Calculated properties

A (10-10)-oriented surface of Li2H3IO6 (P6_3, hexagonal) was studied in r2SCAN+rVV10, where its surface energy equals 0.58 J/m2.
Ta36AuSi17C18 (R3m) was studied in r2SCAN meta-GGA, where its magnetic moment equals 0.00 μB/atom.
Ta4C3N (I4/mmm) was studied in r2SCAN meta-GGA, where its formation energy equals -0.79 eV/atom.
Within r2SCAN meta-GGA, Zn5Sn3P6Te2 (I-43m, cubic) is found to have a formation energy of -0.34 eV/atom.
A (2 0 -1)-oriented surface of ScAlSe3 (C2/m, monoclinic) was studied in r2SCAN meta-GGA, where its surface energy equals 0.10 J/m2.
Within r2SCAN+rVV10, a (1 0 0)-oriented surface of LiGdHg10Se4S8 (Pc, monoclinic) is found to have a surface energy of 0.36 J/m2.
Within r2SCAN meta-GGA, Ca6RuO8 (Fm-3m) is found to have a density of 3.72 g/cm³, an energy above competing phases of 10 meV/atom and a cohesive energy of 5.60 eV/atom.
Within r2SCAN meta-GGA, Sm2Te3O12 (P-3m1, trigonal) is found to have a volume of 16.3 Å³/atom.
A (0 1 0)-oriented surface of Al39HfN40 (Cm, monoclinic) was studied in r2SCAN meta-GGA, where its ionization potential equals 3.36 eV.
CsNi16Al10Te2 (P4/mmm, tetragonal) was studied in DFT (PBEsol), where its magnetic moment equals 0.00 μB/atom.
Within r2SCAN+rVV10, the (010) surface of InGa2S4 (P1) is found to have a surface energy of 0.49 J/m2.
Within HSE06 hybrid DFT, ZnMo2O4 (Fd-3m, cubic) is found to have a magnetic moment of 0.00 μB/atom.
HgAl2Se2 (P-6m2, hexagonal) was studied in HSE06 hybrid DFT, where its calculated least direct gap equals 1.77 eV and its calculated band gap with spin-orbit coupling equals 1.72 eV.
Within r2SCAN meta-GGA, TaV4S8 (Cm, monoclinic) is found to have a magnetic moment of 0.00 μB/atom.
CsErO2 (P63/mmc) was studied in the study of doping limits (r2SCAN, against HSE06's band edges), where its p-type doping limit above the valence-band top equals 0.36 eV and its n-type doping limit below the conduction-band bottom equals 1.06 eV.
A (0 1 0)-oriented surface of V3Ni13Cu2 (Cmmm, orthorhombic) was studied in RPBE, where its adsorption energy of O by RPBE equals -0.05 eV, its adsorption energy of CO by RPBE equals -1.49 eV and its adsorption energy of O less that of CO by RPBE equals 1.44 eV.